First-principles data

| crystal | system | method | remark | energy of the transition state relative to the gas-phase reactant [eV] |
|---|---|---|---|---|
| the reaction HCOOH* → HCO* + OH* on Ru(10-15) precovered with 8.9 O per nm² | 1.35 nm² cell | rev-vdW-DF2 | this method missed its lab check on clean surfaces' barriers; the barrier may be too high, as the path starts above the reactants' lowest state; the layer rearranges into a higher form than its reference, and a lower one may exist; the search may have missed a lower arrangement of the layer; any barrier to entering the layer is left out | 0.30 |
| reaction Rh(EtCp)(cod)* → Rh(cyclo[CH2CH2CHCHCH2CHCHCH])(EtCp)* + H* on Rh(111) precovered with 1.3 (EtCp) per nm² | 1.57 nm² cell, cod: 1,5-cyclooctadiene | r²SCAN+rVV10//rev-vdW-DF2 | the same calculation in rev-vdW-DF2 missed its lab check on clean surfaces' barriers; any barrier to entering the layer is left out; the slab's lower magnetic state isn't used | -1.10 |
| reaction Mo(CH2CHCH2)Cp(CO)2* → Mo(CH2CCH2)Cp(CO)2* + H* on Mo(321) precovered with 10.8 O per nm² | lateral cell area: 1.67 nm² | r²SCAN+rVV10//rev-vdW-DF2 | the same calculation in rev-vdW-DF2 missed its lab check on clean surfaces' barriers | 0.25 |